Computed values

r²SCAN predicts that Y3Fe7Ga2 (R-3m, no. 166) has a magnetic moment on the gallium atom of -0.13 μB. r²SCAN+U predicts that CeAc2NiO6 (C2/m) has an atomic volume of 14.8 Å^3/atom. r²SCAN predicts that V2MnRh3 (Cmmm, no. 65) has a stiffness matrix element C11 of 257 GPa, a stiffness matrix element C12 of 152 GPa, a stiffness matrix element C13 of 172 GPa, a stiffness matrix element C22 of 282 GPa, a stiffness matrix element C23 of 165 GPa and a stiffness matrix element C33 of 327 GPa. r²SCAN gives Y2ZnGa (P4/mmm) an yttrium 4d density of states at the Fermi energy per eV per yttrium atom of 0.94, a zinc 3d density of states at the Fermi energy per eV per zinc atom of 0.017, a gallium 4s density of states at the Fermi energy per eV per gallium atom of 0.027 and a gallium 4p density of states at the Fermi energy per eV per gallium atom of 0.21. r²SCAN+rVV10 gives Cs2Ag2HfS4 (C222) a computed direct band gap with SOC of 2.96 eV. r²SCAN predicts that Mg3Ag2Sn (P4/mmm, no. 123) has a mean Bader charge on magnesium atoms of 1.53 e, a mean Bader charge on silver atoms of -1.68 e and a mean Bader charge on tin atoms of -1.23 e. r²SCAN+rVV10 gives Cs3Tb2TmS6 (C2/m, no. 12) an average electron effective mass of 0.47 m₀. r²SCAN+rVV10 predicts that RbMgBrCl2 (P4/mmm) has a conduction-band effective mass parallel to the ab plane of 0.39 m₀ and an electron mass parallel to the c-axis of 0.32 m₀. r²SCAN+rVV10 gives Ca3Zn2Bi4 (C2/m, no. 12) an Im ε_inter at ħω = 0.5 eV of 9.0, an Im ε_inter at ħω = 0.75 eV of 6.2, an Im ε_inter at ħω = 1 eV of 6.1, an Im ε_inter at ħω = 1.25 eV of 6.0, an Im ε_inter at ħω = 1.5 eV of 7.4 and an Im ε_inter at ħω = 2 eV of 15. r²SCAN gives Y2B5 (P21/c) a Re(ε) at 633 nm of 3.9 and an imaginary part of the dielectric function at 633 nm of 14. r²SCAN gives LaNi (Cmcm) an abs. cross section per particle volume (small sphere in water, 400–700 nm) of 15 μm²/μm³ and an abs. cross section per particle volume (small sphere in water, 700–1350 nm) of 5.1 μm²/μm³. HSE06 predicts that ZnPdF5 (C2/c, no. 15) has a computed bandgap of 2.92 eV. r²SCAN shifted to the HSE06 gap predicts that La3NpP2N8 (P-3m1, no. 164) has a computed onset–gap separation (E_onset − E_gap) of 0.61 eV, a direct absorption onset at α = 10 μm⁻¹ of 3.08 eV, an α_direct at λ = 589 nm of 0.23 per μm and an ideal solar cell efficiency for a 0.5 μm thick absorber with direct absorption only of 12.8 %. r²SCAN predicts that MnCu5Sn2 (P4/mmm, no. 123) has a width of the hyperbolic region of 0.00 eV and an avg. Im ε_inter for λ from 800 to 2500 nm of 42. r²SCAN predicts that hollandite-type KIr4O8 (I4/m, no. 87) has a magnetic moment on the iridium atom of 0.34 μB. r²SCAN gives CuScOTe (P4/nmm, no. 129) a bulk-to-shear modulus ratio of 2.52, a P-wave velocity VP of 4.68 km s⁻¹, a shear-wave speed cs of 2.38 km s⁻¹, an average sound speed v_avg of 2.67 km s⁻¹, a Debye temperature θD of 310 K and an amorphous limit of the lattice thermal conductivity of 0.80 W m⁻¹ K⁻¹.